Simulation summary

PET-MAD-S 1.6 (machine-learned potential) run on SrPdP (space group P63/mmc) finished: mean atomic volume = 21.9 Å³ per atom
SevenNet-l3i5 (machine-learned potential) run on In5As2Sb3 (space group Cm) finished: mean atomic volume = 33.7 Å³ per atom
DFT-r2SCAN run on ScGe2 (space group Cmcm) finished: mean atomic volume = 18.4 Å³ per atom
DFT-r2SCAN run on TiNb2As (space group I-4) finished: mean atomic volume = 17.0 Å³ per atom